{"formula": "Ta at the Σ5 symmetric tilt grain boundary on the (310) plane with [001] tilt axis in fcc Ir", "case": "substituting for Ir 0.6 Å from the boundary plane, one solute atom per 0.94 nm²", "xc": "DFT-r2SCAN", "remark": "this method missed its lab check", "dopant or impurity segregation energy, bulk Ir substitutional site as zero (negative if trapped) [eV]": 0.54}
{"formula": "copper at the coincidence-lattice interface of iridium (111) with the aluminum-terminated (0001) face of α-phase Al2O3", "case": "one solute atom per 0.77 nm², matched at 3:1 surface cells, rotated by 30°, Al2O3 strained by -1.1% and -1.1%", "xc": "RPBE", "remark": "not checked against measurements; an idealized interface, with no sites tried inside the Al2O3; the cell's two interfaces act on each other across the thin layer", "minimum segregation energy over all sites, relative to a substitutional site in bulk Ir (negative if bound) [eV]": -0.37}
{"formula": "Ta at the coincidence interface of Ir(111) with bcc Ta(110)", "case": "substituting on the most compressed Ir site, one solute atom per 0.77 nm², matched at 6:5 surface cells, rotated by 19.5°, Ta strained by 0.8% and -1.3%", "xc": "DFT-r2SCAN", "remark": "not checked against measurements; an idealized interface, with no sites tried inside the Ta", "dopant or impurity segregation energy, bulk Ir substitutional site as zero (negative if trapped) [eV]": 0.14}
{"formula": "magnesium at the coincidence-lattice interface of iridium (111) with the titanium-terminated (111) face of TiN", "case": "one solute atom per 1.02 nm², matched at 16:13 surface cells, rotated by 13.9°, TiN strained by 0.8% and 0.8%", "xc": "RPBE", "remark": "not checked against measurements; an idealized interface, with no sites tried inside the TiN", "minimum segregation energy over all sites, relative to a substitutional site in bulk Ir (negative if bound) [eV]": -0.14}